Computed values

r2SCAN run on NaBe2AlO4 (space group R-3m, no. 166) finished: net magnetic moment = 0.00 μB/atom
HSE06 run on Rb6NaYZr2As6 (space group Ibam, no. 72) finished: computed least direct gap = 1.52 eV, computed band gap with spin-orbit coupling = 1.45 eV
r2SCANh, of the electrons alone, at long wavelengths run on BaAu2O4 (space group I41/a, no. 88) finished: birefringence = 0.324, refractive index = 2.333
an index that was given by hand run on LaRuSn3 (space group Pm-3n, no. 223), gap: HSE06 (remark: with an index that was given by hand) finished: mask's difference in best focus between two pitches = 7.2 nm, thickness for an optical density of 3 at 193 nm = 45 nm, contrast of the mask's dense lines = 94.0 %, film's refractive index n at 193 nm = 1.80, film's extinction coefficient k at 193 nm = 2.34